First-principles data

LaRu2Si2N (I4/mmm, tetragonal), (103) slab
functional: r2SCAN meta-GGA
work function Φ: 4.21 eV